{"formula": "clean (100) surface of silicon with p(2×2) ordering of buckled dimers", "case": "C atom (bonded to N and 3 C; C-N 1.48 Å, C-C 1.52 to 1.53 Å) of intact adsorbed SiH2(NHtBu)2, θ = 0.42 nm⁻²", "xc": "HSE06 ΔSCF on r2SCAN+rVV10 geometries", "remark": "its lab check passed, but had no case like this; at best metastable, as a reacted form is lower", "BE(C 1s) relative to E_vac of the surface prior to adsorption (single-line experimental calibration) [eV]": 291.41}
{"formula": "amorphous Al₂SiO₅ network", "case": "reaction Al-O + HCl → Al-Cl + H-O of one molecule with one Al-O bond, one representative bond of length 1.75 Å between the attacked Al (bound to 4 O) and the departing O (bound to 1 Si and 2 Al, at 116° and 150° to the bond)", "xc": "r2SCAN+rVV10", "remark": "a learned potential made the glass", "zero-point vibrational energy correction for the pre-reactive complex with respect to the separated molecule and glass [eV]": 0.12}
{"formula": "cubic SrTiO₃ (Pm-3m) containing 1.0×10²¹ cm⁻³ substitutional Sn on Ti sites (6.25% site fraction)", "case": "regularly spaced neutral dopants, constrained to the pristine r2SCAN cell, no SO coupling", "xc": "r2SCAN meta-GGA", "remark": "the same calculation in HSE06 missed its lab check; forms that distort the whole host were lower", "calculated change in the gap between the host-like VBM and CBM on doping [eV]": 0.078}
{"formula": "a-SiO₂ surface at a free OH coverage of 1.4 per nm²", "case": "one impact of a neutral 25 eV Ne atom, perpendicular impact, aimed 0.34 Å laterally from an O atom 0.6 Å beneath the top and 1.46 Å from a Si atom 1.2 Å beneath the top, 0 K slab, at the instant of greatest force on the projectile", "xc": "r2SCAN meta-GGA", "remark": "not checked against measurements; one trajectory, not a mean; a learned potential made the glass", "potential energy relative to the slab at rest and the projectile at infinity [eV]": 11.56}
{"formula": "otherwise clean Ge(001)-2×1 with an in-plane strain of −1.5%", "case": "reaction BH2* → BH* + H* (decomposition of an adsorbed fragment; the group's H moves to a surface Ge atom that is three or more bonds from its site, and its B atom bonds to a surface Ge atom that is two bonds from its site) at the two atoms of one dimer (Ge-BH2 and Ge-H), A = 2.48 nm² per surface cell", "xc": "RPBE//r2SCAN+rVV10", "remark": "not checked against measurements; the surface rearranged as it relaxed", "ΔE_rxn, product at the best site found [eV]": 0.15}
{"formula": "gallium arsenide", "case": "complex formed by a Zn-for-Ga substitution and a Se-for-As substitution (Zn_Ga–Se_As), charge 0, atom: As with 1 Zn at 2.42 Å and 3 Ga at 2.43 to 2.44 Å, 2.4 Å from the defect", "xc": "r2SCAN ΔSCF", "remark": "such values missed their lab check; one k-point can split like atoms by about 0.3 eV", "change in arsenic 3d binding energy from its perfect-crystal value [eV]": -0.27, "initial-state component of the arsenic 3d XPS chemical shift, referenced to the defect-free host [eV]": -0.30, "screening contribution to the As 3d binding-energy shift with respect to the pristine crystal [eV]": 0.03}
{"formula": "interstitial F at the Σ9 (221)[1-10] symmetric tilt grain boundary in fluorite CoSi2", "case": "A = 1.27 nm² per solute", "xc": "RPBE", "remark": "not checked against measurements; the two sides sheared, so it depends on the coverage; the fracture surfaces are metastable", "change in Griffith work of interfacial separation per solute atom (Rice-Wang, negative if embrittling), solute kept at the site where cleavage finds it [eV]": -3.10}
{"formula": "hafnia", "sg": "Pca2₁, orthorhombic", "case": "complex formed by a Sc-for-Hf substitution and an Al-for-Hf substitution (Sc_Hf–Al_Hf), charge -1, spin 1/2, about C1 symmetry, nucleus: O with 1 Al at 1.99 Å and 2 Hf at 2.05 to 2.17 Å, 2.32 Å from the atom with the most spin", "xc": "PBEsol on HSE06 geometries", "remark": "this charge is never the stable one; the electron may be partly the host's own", "¹⁷O isotropic hyperfine coupling constant [MHz]": -31.7, "axial component of the ¹⁷O hyperfine tensor, (A∥ − A_iso)/2 [MHz]": -38.6, "¹⁷O quadrupolar coupling constant CQ [MHz]": -2.97, "site spin magnetisation (Voronoi-cell integration) [electrons]": 0.246}
{"formula": "ScBr3 adsorbed on Al/Sc-terminated Al3Sc(111) precovered with 5.2 C2H5 per nm²", "case": "1.16 nm² cell", "xc": "optB88-vdW//rev-vdW-DF2", "remark": "the same calculation in rev-vdW-DF2 missed its lab check on clean surfaces", "adsorption energy (negative values indicate binding) [eV]": -1.51}
{"formula": "bixbyite yttria", "case": "complex formed by interstitial O and interstitial H (Oᵢ–Hᵢ), charge -1, C1 symmetry, local vibrational mode: the 5th highest of 5, mostly of atoms other than the defect's H and O", "xc": "r2SCAN meta-GGA", "remark": "its lab check passed, but had no case like this; may lie within the host's longitudinal optical band", "harmonic vibrational frequency [cm^-1]": 628}
{"formula": "wurtzite ZnO doped with Ga (8.33% of cation sites), charge-compensated by cation vacancies (4.17% of cation sites)", "case": "zero external stress, single Zn₄₂Ga₄O₄₈ SQS cell, lowest-lying free (unconstrained) switching path found, 48-f.u. cell", "xc": "HSE06 on r2SCAN+rVV10 geometries", "calculated band gap (at the transition state) [eV]": 2.43}
{"formula": "AlMe2Cl adsorbed on fluorinated rutile SnO2(110), with 4.7 terminal F and 4.7 bridging F per nm²", "case": "coverage 0.78 per nm², reacted: its Al on 2 F, rearranged, and in the adsorbate 1 Al-C bond opened and 1 C-C bond formed", "xc": "RPBE-D3//r2SCAN+rVV10", "remark": "not checked against measurements; electrons probably enter the slab's conduction band, so it's sensitive to the cell and method; depends on the slab's thickness; counts from the monomer, though the vapour can be largely dimers", "adsorption energy of the reacted state relative to the gas-phase molecule (negative if exothermic) [eV]": -3.54}
{"formula": "Ba/Nb co-doped tetragonal ZrO₂ (P42/nmc) with 6.25% Ba and 12.5% Nb on the cation sites", "case": "stress-free, Zr₂₆Nb₄Ba₂O₆₄ SQS supercell, one configuration", "xc": "HSE06 on r2SCAN+rVV10 geometries", "remark": "not checked against measurements; the tetragonal cell is distorted, and is tetragonal only on average", "ΔE_HOMO relative to the polar Pca2_1 phase, aligned at the anions [eV]": -0.30, "anion-aligned conduction band edge, with the polar Pca21 phase's conduction band edge as zero [eV]": 0.14}
{"formula": "the reaction HCOOH* → HCO* + OH* on Ru(10-15) precovered with 1.8 acac per nm²", "case": "1.69 nm² cell, acac: acetylacetonate", "xc": "harmonic transition-state theory on optB88-vdW//rev-vdW-DF2", "remark": "the same calculation in rev-vdW-DF2 missed its lab check on clean surfaces' barriers; any barrier to entering the layer is left out", "log10 of the reactive sticking probability at 300 °C, assuming no blocking by the layer": 0.0}
{"formula": "H-decorated V_N near the interface between Al₂SiO₅ and GaN(0001)", "case": "distance from interface 2 0.8 Å, within GaN, (000-1) N-face in contact with Al₂SiO₅", "xc": "HSE06 hybrid DFT", "remark": "one site in one model; shallow levels aren't counted; the passivant doesn't stay bonded at the defect; includes a wider rearrangement of the stack; its depth differs with its charge", "stable charge state q at EF = EV (GaN) [e]": 4, "stable defect charge state at EF = EC of GaN [e]": 0.00}
{"formula": "ordered Hf₀.₅Zr₀.₅O₂", "sg": "Pc, monoclinic", "case": "interstitial N (Nᵢ), total magnetization (μB): 0 for q = +5, 1 for q = +4, metastable minimum for q = +5", "xc": "HSE06 hybrid DFT", "remark": "a lower electronic state was found; one charge is never the lowest (negative U); an unsure charge correction; a lower structure may be missing; the host also self-traps holes; such energies were too low in their lab check", "E_opt (vertical), hole photoionization to the valence band from charge +5 [eV]": 1.89}
{"formula": "4H-silicon carbide", "sg": "P6₃mc, hexagonal", "case": "complex formed by a N-for-C substitution and a Mg-for-Si substitution (N_C–Mg_Si), 4H polytype, charge 0, spin 1/2, on the hexagonal site of C and the quasi-cubic site of Si, about C1 symmetry, nucleus: C with 4 Si at 1.88 to 1.90 Å, 2.88 Å from the atom with the most spin, the higher in isotropic coupling's size of 2 such", "xc": "HSE06 hybrid DFT", "smallest-magnitude principal component of the carbon-13 HFC tensor [MHz]": 6.50, "¹³C hyperfine tensor eigenvalue with the second-largest absolute value [MHz]": 6.62, "largest-magnitude principal component of the carbon-13 HFC tensor [MHz]": 26.8, "core polarisation term of the ¹³C isotropic HFCC [MHz]": -7.26}
{"formula": "bare Ta(110)", "case": "reaction NH2* → NH* + H* (ligand's decomposition on a metal; following NH3 → NH2* + H), 1.23 nm² cell", "xc": "r2SCAN+rVV10", "remark": "not checked against measurements", "net energy change on reaction, ΔE [eV]": -1.73, "ΔE_rxn, product at the best site found [eV]": -1.88}
{"formula": "gas-phase dissociation Hf(NMe2)2(OH)⁺ → Hf(NMe2)(OH) + NMe2⁺ (rearranged)", "xc": "ωB97M-V//ωB97X-D3(BJ)", "remark": "not checked against measurements", "ΔE_diss(0 K) [eV]": 3.84}
{"formula": "bare Mo(110)", "case": "band of the symmetric C-H stretch of CH2 bonded to C and three Mo (one mode per cell) at the reacting site after the step ZnEt2 → ZnEt* + Et*, 1.1 nm² cell", "xc": "r2SCAN+rVV10", "remark": "the product may have lower forms", "average length of the stretching bonds [angstrom]": 1.127, "Cartesian interatomic force constant along the bond [eV/Å²]": 22.1}
{"formula": "vanadium disilicide", "sg": "P6₂22, hexagonal", "case": "freestanding (0001) thin film (t = 1.48 nm), 7-layer slab", "xc": "RPBE on rescaled r2SCAN geometries", "Fermi-level DOS per atom [states/(eV atom)]": 0.584}
{"formula": "TiBr₄ adsorbate on a C54-type TiSi₂(111) slab with Si termination and 8.8 preadsorbed CH₃ per nm²", "case": "in-plane cell area 1.36 nm²", "xc": "rev-vdW-DF2", "remark": "the surface itself rearranges; may include a further rebuilding of the surface", "sum of net atomic Bader charges over the adsorbate [e]": -0.28, "change in surface work function after adsorption [eV]": 0.90, "highest harmonic wavenumber of the adsorbate [cm^-1]": 374}
{"formula": "beta-gallium(III) oxide", "case": "vanadium-for-Ga substitution, charge 0, spin 1, on the Ga site with 6 O at a mean 2.00 Å, about Cs symmetry, nucleus: V with 6 O at 1.95 to 2.09 Å, part of the defect and with the most spin", "xc": "DD-PBE0 on HSE06 geometries", "remark": "transition-metal guests' couplings missed their lab check; the orbital term is left out, and may be large", "A_iso(⁵¹V) [MHz]": -128, "axial anisotropy (A∥ − A_iso)/2 of the ⁵¹V hyperfine tensor [MHz]": 33.0}
{"formula": "wet-etch step in which aqueous OH⁻ breaks the Ga-As bond of the GaAs cluster model Ga(OH)₂(H₂O)-AsH₂", "case": "no additional explicit H2O molecules, 1 mol/L etchant, hydrolytic route", "xc": "DLPNO-CCSD(T)/CBS//B3LYP-D4 plus ωB97M-V/SMD solvation", "remark": "this method missed its lab check; includes the metal's uptake of water; the metal may hold too few waters; with so few waters the separated reactants lie too high, so the etchant seems too reactive", "G_rel of the first TS (Ga-O forming, Ga-As breaking) at 25 °C, referenced to the free reactants [kJ mol⁻¹]": 4.8}